Simulation summary

Mo2 S1 Se3, sheet by PBEsol -> lattice constant a 3.235 Å, lattice constant b 5.599 Å, mean distance to the nearest neighbour 2.452 Å, height between the outermost atoms 3.378 Å
InGa3Al2P6 (space group P-4m2) by PBEsol -> lattice constant a 3.901 Å, lattice constant c 16.60 Å, density 3.706 g/cm³, mean distance to the nearest neighbour 2.379 Å
Al2 Lu1 O6 Y1 (space group R3, rhombohedral) by r2SCAN -> lattice constant a 5.306 Å, lattice constant c 13.74 Å, density 6.156 g/cm³, mean distance to the nearest neighbour 1.995 Å
Mo3 S6 Se2 W1 (space group P3m1, trigonal), (0001) in-plane biaxial strain of +4.5% by PBE+D3(BJ) -> lattice constant a 3.322 Å, lattice constant c 24.10 Å, density 5.924 g/cm³, mean distance to the nearest neighbour 2.456 Å, shortest distance from S to its first shell of neighbours 2.431 Å, longest distance from S to its first shell of neighbours 2.447 Å
Al1 As6 Ga3 In2 (space group P1, triclinic), (001) in-plane biaxial strain of -1.2% by r2SCAN -> lattice constant a 4.045 Å, lattice constant b 6.787 Å, lattice constant c 10.72 Å, density 5.259 g/cm³, mean distance to the nearest neighbour 2.462 Å, shortest distance from Ga to its first shell of neighbours 2.426 Å
α-NiS (space group P63/mmc), +1% uniaxial strain along [1-100] by PBEsol -> lattice constant a 3.426 Å, lattice constant c 5.070 Å, density 5.900 g/cm³, mean distance to the nearest neighbour 2.335 Å, shortest distance from S to its first shell of neighbours 2.335 Å, longest distance from S to its first shell of neighbours 2.355 Å; vs measured: unstrained NiS (NiAs type, P63/mmc): a = 3.43 Å (basal-plane metal-metal distance), density 5.5 g/cm³
Co6 Mo1 W1 (space group P-6m2, hexagonal), under an applied pressure of 2.5 GPa by PBEsol -> lattice constant a 5.026 Å, lattice constant c 4.024 Å, density 11.95 g/cm³, mean distance to the nearest neighbour 2.454 Å
Ag2Au (space group P63/mmc), at 6 GPa by PBEsol -> lattice constant a 4.572 Å, lattice constant c 5.445 Å, mean distance to the nearest neighbour 2.667 Å, mean distance from the Ag site to its first shell of neighbours 2.891 Å
Cd2 S1 Te1 (space group R3m, rhombohedral), uniaxial strain ∥ [1-100]: +2% by PBEsol -> lattice constant a 4.409 Å, lattice constant c 42.60 Å, density 5.421 g/cm³, mean distance to the nearest neighbour 2.624 Å, shortest distance from Cd to its first shell of neighbours 2.518 Å, longest distance from Cd to its first shell of neighbours 2.811 Å
Hg1 Mg1 Se2 (space group R3m, rhombohedral) by LDA -> lattice constant a 4.254 Å, lattice constant c 20.49 Å, density 5.941 g/cm³, mean distance to the nearest neighbour 2.573 Å, shortest distance from Hg to its first shell of neighbours 2.624 Å, longest distance from Hg to its first shell of neighbours 2.635 Å
Bi1 La1 O6 Ti2 (space group R32, rhombohedral), under an applied pressure of 7.5 GPa by PBEsol -> lattice constant a 5.584 Å, lattice constant c 12.82 Å, density 7.766 g/cm³, mean distance to the nearest neighbour 2.055 Å, mean distance from the Ti site to its 6 nearest neighbours 1.970 Å
C2 Si1 Ti1 (space group R3m, rhombohedral), (0001) in-plane biaxial strain of -1% by PBEsol -> lattice constant a 3.138 Å, lattice constant c 16.08 Å, density 3.633 g/cm³, mean distance to the nearest neighbour 1.922 Å, shortest distance from Ti to its first shell of neighbours 1.983 Å, longest distance from Ti to its first shell of neighbours 2.071 Å
Hg1 Se1 Te1 Zn1 (space group Pmm2, orthorhombic) by PBE -> lattice constant a 4.354 Å, lattice constant b 4.406 Å, lattice constant c 6.247 Å, density 6.547 g/cm³, mean distance to the nearest neighbour 2.620 Å, shortest distance from Se to its first shell of neighbours 2.544 Å
Al1 Ga1 In2 Mg2 O8 (space group Pm, monoclinic), uniaxial strain ∥ [001]: +1% by PBE -> lattice constant a 5.795 Å, lattice constant b 3.337 Å, lattice constant c 8.798 Å, density 5.038 g/cm³, mean distance to the nearest neighbour 1.981 Å, shortest distance from In to its first shell of neighbours 2.205 Å
Se3 W1 (space group P4/ncc, tetragonal) by r2SCAN -> lattice constant a 6.193 Å, lattice constant c 12.54 Å, density 5.813 g/cm³, mean distance to the nearest neighbour 2.350 Å, shortest distance from W to another atom 2.240 Å
Au2 Tl1 Y1 (space group Fm-3m, cubic), under an applied pressure of 1 GPa by r2SCAN -> lattice constant a 7.017 Å, density 13.21 g/cm³, mean distance to the nearest neighbour 3.038 Å, shortest distance from Tl to its first shell of neighbours 3.038 Å, longest distance from Tl to its first shell of neighbours 3.038 Å, change in volume -1.158 %